We ran transition-state theory on HSE06-D3(BJ)//r2SCAN+rVV10 on the reaction O-H* + Ru(EtCp)2 → O-Ru(EtCp)* + EtCpH (Ru(EtCp)2 = bis(ethylcyclopentadienyl)ruthenium) at a full inhibitor layer of butylphosphonic acid (bound by BuPO3H2 + OH* → PC4H10O3* + H2O; 5.4 per nm²), less one molecule per cell, on amorphous Al2O3 with 7.2 OH per nm² (1.11 nm² cell, gas at 10 Pa) (remark: not checked against measurements; a structure isn't fully relaxed; from a constrained structure, not a true saddle; one patch of a glass that a learned potential made; the reference layer relaxed to a lower form; the slab has a lower form; with estimated vibrations) and found that its lg(k/s⁻¹) for the reaction starting from the adsorbed state, 250 °C is -50.4.
When the reaction MoF6 → MoF5* + F* at a full inhibitor layer of bis(dimethylamino)dimethylsilane (bound by SiMe2(NMe2)2 + H* → SiC4H12N* + C2H7N; 2.1 per nm²) on a-SiO2 with a surface OH coverage of 4.1 per nm² (lateral cell area 1.45 nm², under 10 Pa of gas) is calculated with transition-state theory on HSE06-D3(BJ)//r2SCAN+rVV10 (remark: not checked against measurements; its electronic state is in doubt; one patch of a glass that a learned potential made; the slab has a lower form; with estimated vibrations), the lg(k/s⁻¹) for the reaction starting from the adsorbed state, 400 °C is -3.0.
When the reaction RuO4 → RuO4* (in which the surface's Si-N bond parts) at a full inhibitor layer of hexafluoroacetylacetone (enol) (bound by Hhfac + NH2* → C5HO2F6* + NH3; 1.7 per nm²), less one molecule per cell, on a-Si3N4 surface bearing 4.3 NH2 groups and 4.3 NH groups per nm² (lateral cell area 1.16 nm², under 10 Pa of gas) is calculated with transition-state theory on rev-vdW-DF2//r2SCAN+rVV10 (remark: not checked against measurements; a structure isn't fully relaxed; from a constrained structure, not a true saddle; its edge-sharing tetrahedra may be unusually reactive; one patch of a glass that a learned potential made; the slab has a lower form; with estimated vibrations), the lg(k/s⁻¹) for the reaction starting from the adsorbed state, 250 °C is -20.0.
We ran transition-state theory on optB88-vdW//r2SCAN+rVV10 on the reaction Ru(EtCp)2 → C14H17Ru* + H* (by C-H scission; Ru(EtCp)2 = bis(ethylcyclopentadienyl)ruthenium) at a full inhibitor layer of aniline (bound by aniline → C6H6N* + ½ H2; 1.9 per nm²) on clean Ru(0001) (lateral cell area 1.57 nm², under 10 Pa of gas) (remark: not checked against measurements; with estimated vibrations) and found that its lg(k/s⁻¹) for the reaction starting from the adsorbed state, 250 °C is 10.8, its base-10 logarithm of the reverse rate coefficient in s⁻¹ at 250 °C is 6.7 and its log10 of the fraction of impinging molecules that react at 250 °C is 0.0.
When the reaction [C3H7O]* + HfCl4 → Cl* + [C3H7O]HfCl3 at a full inhibitor layer of isopropanol (bound by iPrOH → C3H7O* + ½ H2; 4.0 per nm²) on clean W(110) (lateral cell area 1.48 nm², under 10 Pa of gas) is calculated with transition-state theory on rev-vdW-DF2//r2SCAN+rVV10 (remark: not checked against measurements; a higher saddle may lie on the way; an unconfirmed saddle; with estimated vibrations), the lg(k/s⁻¹) for the reaction starting from the adsorbed state, 250 °C is -1.2.
We ran transition-state theory on rev-vdW-DF2//r2SCAN+rVV10 on the reaction Mo(NtBu)2(NMe2)2 → Mo(NtBu)(NMe2)2* + NtBu* (Mo(NtBu)2(NMe2)2 = bis(tert-butylimido)bis(dimethylamido)molybdenum) on bare Cu(111) (1.48 nm² cell, gas at 10 Pa) (remark: this method missed its lab check on sticking probabilities; with estimated vibrations) and found that its lg(k/s⁻¹) for the reaction starting from the adsorbed state, 250 °C is 2.7.
We ran transition-state theory on rev-vdW-DF2//r2SCAN+rVV10 on the reaction O-H* + Hf(NEtMe)4 → O-Hf(NEtMe)3* + HNEtMe (Hf(NEtMe)4 = tetrakis(ethylmethylamido)hafnium) at a full inhibitor layer of butylphosphonic acid (bound by BuPO3H2 + OH* → PC4H10O3* + H2O; 3.3 per nm²), less one molecule per cell, on a-HfO2 with a surface OH coverage of 6.7 per nm² (lateral cell area 1.19 nm², under 10 Pa of gas) (remark: not checked against measurements; one patch of a glass that a learned potential made; with estimated vibrations) and found that its lg(k/s⁻¹) for the reaction starting from the adsorbed state, 250 °C is 2.9.